Simulation summary

Formula & Symmetry & Case & Functional & Remark & Equilibrium activation energy of diffusion by Si vacancies, from its most stable site (Ni-rich) [eV] & Equilibrium activation energy of diffusion by Si vacancies, from its most stable site (Si-rich) [eV] \\
\hline
NiSi2 & Fm-3m & dissolved Sn, rich limits set by the pure elements or spontaneous vacancies, ignoring other compounds & r2SCAN & this method missed its lab check; this route is in doubt & 1.00 & 1.17 \\